When chromous oxide (#66) is calculated with r2SCAN+U, the shear modulus is 38.8 GPa, the Young's modulus is 107 GPa, the Poisson ratio is 0.38, the density is 4.80 g/cm³, the hydrostatic bulk modulus is 140 GPa and the universal anisotropy index is 3.9.